DFT results

Within PBEsol, ordered AlP<sub>0.2</sub>As<sub>0.8</sub> (R3m, #160) is found to have a formation energy of -0.5 eV per atom. Ge<sub>11</sub>Sn (P3m1, #156) was studied in PBE, where its volume equals 25 Å³ per atom. Ti<sub>4</sub>C<sub>3</sub>N (R-3m, #166) was studied in MACE-MPA-0 (machine-learned potential), where its formation energy equals -1.1 eV per atom. SnBi<sub>2</sub>Sb<sub>2</sub>Te<sub>7</sub> (P-3m1, #164) (under 1 GPa pressure) was studied in PBE+D3(BJ), where its lattice constant a equals 4.323 Å, its lattice constant c equals 23.39 Å, its density equals 7.341 g/cm³, its mean distance to the nearest neighbour equals 3.060 Å, its shortest distance from Te to its first shell of neighbours equals 3.010 Å and its longest distance from Te to its first shell of neighbours equals 3.229 Å. PtCuAl<sub>2</sub> (P2<sub>1</sub>, #4) (shear strain of +3.6% between the [100] and [010] directions) was studied in PBE, where its density of states within about 0.2 eV of the Fermi level equals 0.254 states/eV per atom. Within PBE, wurtzite lithium chloride is found to have a static dielectric constant of 5. When LiCl (Fm-3m) is measured, the static permittivity is 11.05 (static). CsGeI<sub>2</sub>Br (C2, #5) was studied in PBE (remark: doubtful), where its mean electron effective mass equals 0.19 electron masses. ordered Li<sub>2</sub>TiSi<sub>0.5</sub>Ge<sub>0.5</sub>O<sub>5</sub> (P-4m2, #115) (+3.6% (001) biaxial strain) was studied in PBEsol, where its strain normal to the (001) plane equals -5.848 %. Within PET-MAD-S 1.6 (machine-learned potential), SnWO<sub>5</sub> (I4mm, #107) is found to have a volume of 18 Å³ per atom. Within PBE, wurtzite cadmium selenide (+2.4% (0001) biaxial strain) is found to have a mean electron effective mass of 0.05 electron masses. Measurements on unstrained CdSe (P63mc) find an electron mass of 0.13 m_e (mean value). Within LDA, RbAgGeF<sub>6</sub> (P3m1, #156) (remark: doubtful: it relaxed to a cell whose proportions differ from the given one's by over 8%) is found to have a volume of 13 Å³ per atom. Within EAM (force field), Ta<sub>3</sub>Mo<sub>5</sub> (Pmmm, #47) (+3% biaxial strain parallel to (010), zero out-of-plane strain) is found to have an energy relative to the unstrained cell of 45.51 meV/atom and a mean in-plane stress, positive in tension of 13.76 GPa. TiTaAgCu<sub>2</sub> (I4mm, #107) was studied in rev-vdW-DF2, where its calculated band gap equals 0.0 eV. FePtPdNi (Pmmm, #47) (under 16 GPa pressure) was studied in LDA (VWN), where its net magnetic moment equals 1.1 μB per atom. ordered In<sub>0.5</sub>Ga<sub>0.5</sub>Se (P-6m2, #187) (-1.6% (0001) biaxial strain) was studied in PBEsol+D3(BJ), where its hole mass (harmonic mean over directions) equals 0.258 m_e. Within LDA, a sheet of Tl4O3 (-2% biaxial strain in its plane) is found to have an electron affinity of 3.8 eV. Ru3Co6Ag5 (P3m1) was studied in SevenNet-0 (machine-learned potential), where its elastic constant C44 equals 19.88 GPa. ZrSiC<sub>2</sub> (R3m, #160) (under uniaxial strain of +1.6% in the [0001] direction) was studied in PBEsol (remark: doubtful), where its static dielectric constant equals 21. Within PBE, ordered Sn<sub>0.5</sub>Si<sub>0.5</sub>O<sub>2</sub> (P-6m2, #187) (remark: doubtful) is found to have a hole mass (harmonic mean over directions) of 5.029 m_e. Within PBE0@PBE, InGaAl2Se6 (R3) (remark: doubtful: the step to a band edge, which was taken from another method's bands, may not hold here) is found to have a calculated band gap of 1.6 eV. Within PBEsol, W<sub>3</sub>Ru (P2/m, #10) (shear strain of +1.2% between the [010] and [100] directions) is found to have a density of states within about 0.2 eV of the Fermi level of 0.867 states/eV per atom, a mean Fermi velocity of 4.448 10⁵ m/s, an energy relative to the unstrained cell of 0.819 meV/atom and a shear stress of 1.476 GPa. Within r2SCAN, WCrO4 (P-421m) (+1.5% biaxial strain in the (110) plane) is found to have a net magnetic moment of 0.0 μB per atom. ordered NaBr<sub>0.25</sub>Cl<sub>0.75</sub> (Pm-3m, #221) (+1.5% (001) biaxial strain) was studied in r2SCAN+D3(BJ), where its energy relative to the unstrained cell equals 5.111 meV/atom and its mean in-plane stress, positive in tension equals 1.242 GPa. ThAu<sub>2</sub> (P6/mmm, #191) (under 4.5 GPa pressure) was studied in r2SCAN, where its density of states within about 0.2 eV of the Fermi level equals 0.545 states/eV per atom and its mean Fermi velocity equals 5.345 10⁵ m/s.